Simulation summary

r²SCAN+U shifted to the HSE06 gap gives K6Fe2O5 (Cm) a refractive index nb at 589 nm of 1.80, a refractive index for 589 nm light polarised at an angle of 40° to the a-axis of 1.83 and a refractive index (589 nm, 38° from c) of 1.87.
r²SCAN+rVV10 shifted to the HSE06 gap predicts that PdNpBr6 (C2/m) has a refractive index nb at 589 nm of 2.38, a refractive index (589 nm, 21° from c) of 2.45 and a refractive index for 589 nm light polarised at an angle of 54° to the a-axis of 2.50.
r²SCAN+U shifted to the HSE06 gap gives Ca3 Mo2 O7 (No. 9) a refractive index for 589 nm light polarised at an angle of 29° to the a-axis of 3.21, a refractive index nb at 589 nm of 2.29 and a refractive index (589 nm, 29° from c) of 2.53.
r²SCAN+rVV10 shifted to the HSE06 gap predicts that Au1 S2 Y1 (No. 15) has a refractive index (589 nm, 15° from c) of 2.56, a refractive index nb at 589 nm of 2.62 and a refractive index for 589 nm light polarised at an angle of 27° to the a-axis of 2.96.
r²SCAN+rVV10 shifted to the HSE06 gap predicts that Tl3Ho2ScS6 (C2/m) has a refractive index at 589 nm for light polarized along a of 2.82, a refractive index nb at 589 nm of 2.82 and an index of refraction at 589 nm for light polarized perpendicular to the ab-plane of 2.96.
r²SCAN shifted to the HSE06 gap + SOC gives Tl2ThCl6 (P21/c) a refractive index for 589 nm light polarised at an angle of 26° to the a-axis of 1.93, a refractive index nb at 589 nm of 1.94 and a refractive index (589 nm, 59° from c) of 1.94.
r²SCAN+rVV10 shifted to the HSE06 gap predicts that Cd1 Cl2 I1 In1 (No. 11) has a refractive index nb at 589 nm of 2.29, a refractive index (589 nm, 16° from c) of 2.34 and a refractive index for 589 nm light polarised at an angle of 21° to the a-axis of 2.39.
r²SCAN shifted to the HSE06 gap gives Ca1 Ge2 Mg1 O6 (No. 15) a refractive index for 589 nm light polarised at an angle of 14° to the a-axis of 1.75, a refractive index nb at 589 nm of 1.77 and a refractive index (589 nm, 24° from c) of 1.78.
r²SCAN+rVV10 shifted to the HSE06 gap predicts that Ce1 H2 Ho1 I4 (No. 187) has a refractive index perpendicular to the c axis at 589 nm of 2.16 and a refractive index for 589 nm light polarised parallel to the c-axis of 2.12.
r²SCAN+rVV10 shifted to the HSE06 gap gives Al1 Br3 N1 S1 (No. 14) a refractive index nb at 589 nm of 1.90, a refractive index for 589 nm light polarised at an angle of 31° to the a-axis of 2.06 and a refractive index (589 nm, 57° from c) of 2.24.
r²SCAN+U shifted to the HSE06 gap gives Ba1 Fe1 Mn2 O9 Si2 (No. 5) a refractive index for 589 nm light polarised at an angle of 17° to the a-axis of 1.93, a refractive index nb at 589 nm of 2.00 and a refractive index (589 nm, 11° from c) of 2.07.
r²SCAN shifted to the HSE06 gap gives Ca2UN3 (Immm) a refractive index at 589 nm for light polarized along a of 2.71, a refractive index nb at 589 nm of 2.67 and a refractive index for 589 nm light polarised parallel to the c-axis of 2.50.
r²SCAN+rVV10 shifted to the HSE06 gap predicts that K3CeSm3S8 (R-3m) has a refractive index perpendicular to the c axis at 589 nm of 2.37 and a refractive index for 589 nm light polarised parallel to the c-axis of 2.12.
r²SCAN+rVV10 shifted to the HSE06 gap predicts that Ag1 Cs5 O2 Se1 (No. 123) has a refractive index perpendicular to the c axis at 589 nm of 1.92 and a refractive index for 589 nm light polarised parallel to the c-axis of 2.00.
r²SCAN+rVV10 shifted to the HSE06 gap gives C18H22N4O4 (No. 2) a n(589 nm) at 47° from the b axis of 1.51, a refractive index for 589 nm light polarised at an angle of 36° to the a-axis of 1.82 and a n(589 nm) at 45° from the b axis of 1.99.
r²SCAN shifted to the HSE06 gap gives Ba1 O13 S4 (No. 15) a refractive index (589 nm, 27° from c) of 1.60, a refractive index nb at 589 nm of 1.62 and a refractive index for 589 nm light polarised at an angle of 18° to the a-axis of 1.62.
r²SCAN+rVV10 shifted to the HSE06 gap predicts that alpha-bismuth selenide has a refractive index perpendicular to the c axis at 589 nm of 5.83 and a refractive index for 589 nm light polarised parallel to the c-axis of 4.80.
r²SCAN shifted to the HSE06 gap predicts that Ag2AlBSe4 (I-4) has a refractive index perpendicular to the c axis at 589 nm of 2.80 and a refractive index for 589 nm light polarised parallel to the c-axis of 2.73.
r²SCAN+U shifted to the HSE06 gap gives F1 Mn1 O3 Sr2 (No. 129) a refractive index perpendicular to the c axis at 589 nm of 1.97 and a refractive index for 589 nm light polarised parallel to the c-axis of 1.83.
r²SCAN+rVV10 shifted to the HSE06 gap gives C6H16Cl2N4O10 (P21/c) a refractive index (589 nm, 55° from c) of 1.58, a refractive index nb at 589 nm of 1.62 and a refractive index for 589 nm light polarised at an angle of 17° to the a-axis of 1.66.
r²SCAN shifted to the HSE06 gap gives Al1 P1 S3 Se1 (No. 1) a refractive index (589 nm, 25° from c) of 2.32, a n(589 nm) at 45° from the b axis of 2.39 and a refractive index for 589 nm light polarised at an angle of 44° to the a-axis of 2.42.
r²SCAN+rVV10 shifted to the HSE06 gap predicts that As6 Ce2 Sr3 Zr1 (No. 12) has a refractive index nb at 589 nm of 2.96, a refractive index for 589 nm light polarised at an angle of 4° to the a-axis of 3.02 and a n(589 nm) nearly ⊥ ab of 3.25.
r²SCAN shifted to the HSE06 gap predicts that Cs1 N2 O6 Rb1 (No. 15) has a refractive index (589 nm, 30° from c) of 1.37, a refractive index nb at 589 nm of 1.58 and a refractive index for 589 nm light polarised at an angle of 51° to the a-axis of 1.60.
r²SCAN+U shifted to the HSE06 gap predicts that Ni1 O6 Pd1 Y2 (No. 14) has a n(589 nm) nearly ⊥ ab of 2.58, a refractive index for 589 nm light polarised at an angle of 7° to the a-axis of 2.60 and a refractive index nb at 589 nm of 2.67.